DFT results

Rh2PdIn3 intermetallic in #123
functional: r²SCAN
resistivity times mean free path along worst axis: 15.8 ×10⁻¹⁶ Ω m²

BiZn2IrO8 (bismuth zinc iridium oxide) in #65
functional: r²SCAN
resistivity times mean free path along worst axis: 164 ×10⁻¹⁶ Ω m²